| compound | space group | system | theory | remark | vacuum work function [eV] |
|---|---|---|---|---|---|
| (101) MgLa2N2 surface | #139 | slab thickness = 10.8 Å | MS0 | - | 2.3 |
| NbIrCo | P63/mmc | (11-20) surface, 8.4 Å film | MS-PBEl | - | 4.6 |
| ZrCoPt2 | - | (100)-oriented slab, thickness ≈ 8 Å, indexed as {110} in the underlying tetragonal cell | PBEsol | - | 4.4 |
| (100) PuSbTe surface | #129 | slab thickness = 8.5 Å | PBEsol | - | 4.1 |
| (001) FeCo3Ge surface | #63 | slab thickness = 5.9 Å | HSE06 | - | 4.6 |
| (100) RuCo2Ni2 surface | #12 | slab thickness = 7.2 Å | PBEsol | - | 5.0 |
| Nb8Au | I4/mmm | (100) surface, 14.5 Å film | SOGGA | - | 3.8 |
| (010) Ta3WMo surface | #12 | slab thickness = 4.5 Å | HSE06 | - | 4.7 |
| (100) ZrNb2N surface | #129 | slab thickness = 4.9 Å | LDA | - | 3.7 |
| (010) Ta2NbAsP2 surface | #38 | slab thickness = 10.0 Å | PBEsol | - | 4.2 |
| LaCoPO (lanthanum cobalt oxyphosphide) | #129 | (100) facet, slab thickness = 9.7 Å | LDA | - | 3.9 |
| (001) MoPd12 surface | #204 | slab thickness = 3.7 Å | r2SCAN | - | 4.7 |
| (10-10) La3Rh2AgIn3 surface | #189 | slab thickness = 13.1 Å | r2SCAN | - | 2.7 |
| Cs2WBr6 (cesium hexabromotungstate(IV)) | #225 | (111) facet, slab thickness = 12.2 Å | PBEsol | - | 4.0 |
| (001) CaScSb surface | #139 | slab thickness = 16.0 Å | r2SCAN | - | 1.9 |
| (110) Zr4FeAg surface | #124 | slab thickness = 9.2 Å | AM05 | - | 2.5 |
| (001) AuAl surface | #129 | slab thickness = 10.5 Å | PBEsol | doubtful | 4.3 |
| (11-20) Pt2Pd7 surface | #162 | slab thickness = 4.8 Å | HSE06 | - | 5.4 |
| (100) ScRu2Ga2 surface | #127 | slab thickness = 14.1 Å | HSE06 | - | 4.4 |
| (11-20) Bi2Sb2Te3 surface | #166 | slab thickness = 4.4 Å | PBEsol+D3(BJ) | doubtful | 4.3 |
| (010) AuBi surface | #70 | slab thickness = 9.1 Å | HSE06 | - | 4.4 |
| (10-10) Nb2GaN surface | #194 | slab thickness = 10.8 Å | HSEsol | - | 4.1 |
| TiBr2 (titanium dibromide) | - | vanadium substitutional on Ti in a sheet, with 12.5% vanadium | PBEsol | - | 4.0 |
| Ti2In5 | - | (100)-oriented slab, around 10 angstroms thick, outermost indium swapped out for gallium | HSE06 | doubtful | 3.7 |